According to DFT (PBE), MgCdS₂ (P3m1) has an elastic modulus C33 of 86.07 GPa and an elastic modulus C44 of 16.18 GPa.